PET-OMAD-S+D3(BJ) (machine-learned potential) run on BeZn2CdTe4 (space group P-42m) finished: bulk modulus K = 56 GPa
SevenNet-0+D3(BJ) (machine-learned potential) run on MgCdZn2Te4 (space group Cm) finished: bulk modulus K = 44 GPa
GGA-PBEsol run on Ta2V4C3N3 (space group P3m1) finished: bulk modulus K = 328 GPa
vdW-DF2 run on YCoH6 (space group R-3m) finished: bulk modulus K = 76 GPa
rVV10 run on SnHgSe2 (space group P6_3mc) finished: bulk modulus K = 23 GPa
GGA-PBEsol run on BaSrZn2O4 (space group Pmn21) finished: bulk modulus K = 103 GPa
HSE06 hybrid DFT run on ScZrNi4Al2 (space group P-6m2) finished: bulk modulus K = 140 GPa
SevenNet-l3i5 (machine-learned potential) run on NiCu2Al (space group P4/mmm) finished: bulk modulus K = 152 GPa
GGA-PBEsol run on TiNbMo (space group Imma) finished: bulk modulus K = 178 GPa
HSE06 hybrid DFT run on TiMoNiAl (space group F-43m) finished: bulk modulus K = 172 GPa
PET-OMat-S (machine-learned potential) run on AuPd2Al4 (space group Cmmm) finished: bulk modulus K = 130 GPa
GGA-PBEsol run on HgCd4Se5 (space group I-4) finished: bulk modulus K = 52 GPa
PET-OMat-S (machine-learned potential) run on Na3SrCa2AsSb2 (space group Amm2) finished: bulk modulus K = 32 GPa
PET-MAD-S 1.6 (machine-learned potential) run on Ru2Ge (space group Immm) finished: bulk modulus K = 225 GPa
PET-MAD-S 1.6+D3(BJ) (machine-learned potential) run on Bi2STeBr2 (space group P3m1) finished: bulk modulus K = 22 GPa
GGA-PBEsol run on Hg2Zn3S3Se2 (space group R3m) finished: bulk modulus K = 63 GPa
PET-OMat-S (machine-learned potential) run on Ca3La3Rh3PdPt2 (space group C2) finished: bulk modulus K = 65 GPa
MACE-MPA-0 (machine-learned potential) run on CaSb2SnO6 (space group R3) finished: bulk modulus K = 42 GPa
r2SCAN meta-GGA run on Ra2SrSeS2 (space group C2/c) finished: bulk modulus K = 41 GPa
PET-MAD-S 1.6 (machine-learned potential) run on RbCsZn2AsP (space group C2/m) finished: bulk modulus K = 36 GPa
HSE06 hybrid DFT run on SrZrRh2 (space group P4/mmm) finished: bulk modulus K = 98 GPa
r2SCAN meta-GGA run on BaMgPF (space group P4/nmm) finished: bulk modulus K = 52 GPa
PET-OMat-S (machine-learned potential) run on CaSn2Te3 (space group Immm) finished: bulk modulus K = 39 GPa
PET-OMat-S (machine-learned potential) run on MnScAlS2Se2 (space group P1) finished: bulk modulus K = 30 GPa